First-principles data

LDA predicts that RuMnCe2Si2 (space group No. 115) has a density of states N(E) averaged over approximately EF ± 0.2 eV of 1.725 states/eV per atom.

HSE06+D3 gives COS (space group No. 160) (at 1.5 GPa) a calculated bandgap of 5.9 eV.

r²SCAN-L gives Cu3RuMg4 (space group No. 123) a density of states N(E) averaged over approximately EF ± 0.2 eV of 0.359 states/eV per atom.

r²SCAN gives Na2UO4 (space group Pbam) (+4.5% shear strain between [100] and [010]) a lowest optical-branch frequency at the BZ center (negative for an imaginary mode) of 57.60 cm^-1, an ε∞ (isotropic average) of 3.581 and a directionally averaged long-wavelength refractive index of 1.892.